{"formula": "MAX-phase Mo2GaC", "case": "Ru_Mo, 1 of 16 replaced", "xc": "MACE-MPA-0 (machine-learned potential)", "substitution energy [eV]": 0.59}
{"formula": "ThSi2-type YSi2", "sg": "I41/amd", "case": "Rh substituting for Si, 1 in 20", "xc": "SCAN+rVV10", "remark": "doubtful: it includes the strain energy of another functional's geometry", "substitution energy [eV]": -3.36}
{"formula": "monoclinic ordered Ga0.625Al0.375Sb", "sg": "Cm", "case": "Te_Sb (site 2 of 8), 1 of 24 replaced", "xc": "HSE06", "remark": "doubtful: it includes the strain energy of another functional's geometry", "substitution energy [eV]": 0.62}
{"formula": "hexagonal In3As2Sb", "sg": "P63mc", "case": "Sn_As (site 1 of 2), 1 of 12 replaced", "xc": "r2SCAN+D3(BJ)", "substitution energy [eV]": 1.26}
{"formula": "tetragonal La3Cu4Al4", "sg": "I-42m", "case": "Zn_Cu, 1 of 12 replaced", "xc": "PET-OMat-S (machine-learned potential)", "substitution energy [eV]": -0.05}
{"formula": "LuSBr", "sg": "Pmmn", "case": "P substituting for S, 1 in 8", "xc": "vdW-DF-C09", "remark": "doubtful: it includes the strain energy of another functional's geometry", "substitution energy [eV]": 3.49}
{"formula": "orthorhombic Ca2SnO4", "sg": "Pbam", "case": "Sc_Ca, 1 of 8 replaced", "xc": "BLYP", "remark": "doubtful: it includes the strain energy of another functional's geometry", "substitution energy [eV]": 0.08}
{"formula": "rhombohedral MgZnSeTe", "sg": "R3m", "case": "Br_Se, 1 of 16 replaced", "xc": "HSE06", "remark": "doubtful: it includes the strain energy of another functional's geometry", "substitution energy [eV]": 1.72}
{"formula": "Nb3B2", "sg": "P4/mbm", "case": "Mg substituting for Nb (12-fold site), 1 in 18", "xc": "WC", "remark": "doubtful: it includes the strain energy of another functional's geometry", "substitution energy [eV]": 1.51}
{"formula": "tetragonal ordered PbSe0.5S0.5", "sg": "P4/mmm", "case": "Cl_Se, +0.75% biaxial strain in the (001) plane, 1/8 doping", "xc": "PBEsol", "substitution energy [eV]": -0.28}
{"formula": "cubic Ta4SiSe8", "sg": "F-43m", "case": "Sb_Si, 1 of 4 replaced", "xc": "r2SCAN", "substitution energy [eV]": -0.02}
{"formula": "tetragonal Nb6WZn", "sg": "I4/mmm", "case": "Ga_Zn, 1 of 4 replaced", "xc": "HSE06", "remark": "doubtful: it includes the strain energy of another functional's geometry", "substitution energy [eV]": -0.83}
{"formula": "trigonal BaSrPd2P2", "sg": "P-3m1", "case": "As_P, 1 of 8 replaced", "xc": "BEEF-vdW", "remark": "doubtful: it includes the strain energy of another functional's geometry", "substitution energy [eV]": 0.10}
{"formula": "tetragonal Ti2WAl", "sg": "P4/mmm", "case": "Ni_Al, 1 of 8 replaced", "xc": "HSE06", "substitution energy [eV]": 1.12}
{"formula": "orthorhombic In4Ga3P6As", "sg": "Imm2", "case": "Sb_P (site 6 of 6), 1 of 12 replaced", "xc": "r2SCAN+SOC", "remark": "doubtful: it includes the strain energy of another functional's geometry", "substitution energy [eV]": 0.72}
{"formula": "tetragonal MgNi2Si2", "sg": "I4/mmm", "case": "In_Si, 1 of 10 replaced", "xc": "r2SCAN", "substitution energy [eV]": 1.51}
{"formula": "triclinic Co7Al12", "sg": "P-1", "case": "Ge_Al (site 4 of 6), 1 of 24 replaced", "xc": "rev-vdW-DF2", "remark": "doubtful: it includes the strain energy of another functional's geometry", "substitution energy [eV]": 0.38}
{"formula": "4H-SnS2", "sg": "P63mc", "case": "As substituting for Sn, 1 in 8", "xc": "HSE06", "remark": "doubtful: it includes the strain energy of another functional's geometry", "substitution energy [eV]": 1.98}
{"formula": "rhombohedral Mg2Hf2Pt3", "sg": "R3m", "case": "Cd_Mg (13-fold site), 1 of 8 replaced", "xc": "r2SCAN", "substitution energy [eV]": 0.78}
{"formula": "monoclinic Mg3SSe2", "sg": "Cc", "case": "Te_S, 1 of 6 replaced", "xc": "SCAN", "remark": "doubtful: it includes the strain energy of another functional's geometry", "substitution energy [eV]": 1.57}
{"formula": "tetragonal SrNiGe3", "sg": "I4mm", "case": "Co_Ni, 1 of 5 replaced", "xc": "vdW-DF-cx", "remark": "doubtful: it includes the strain energy of another functional's geometry", "substitution energy [eV]": 0.23}
{"formula": "Hf3Zr4N7", "sg": "R3", "case": "Cl substituting for N (site 2 of 3), 1 in 14", "xc": "r2SCAN-L", "remark": "doubtful: it includes the strain energy of another functional's geometry", "substitution energy [eV]": 4.36}
{"formula": "ZrTiAu6", "sg": "C2/m", "case": "Na substituting for Zr, 1 in 4", "xc": "HSE06", "substitution energy [eV]": 1.34}
{"formula": "Co2Pd3Ni3", "sg": "Cm", "case": "Cu substituting for Pd (next to 4 Co, 5 Ni and 3 Pd), 1 in 9", "xc": "PET-OMat-S (machine-learned potential)", "substitution energy [eV]": 0.08}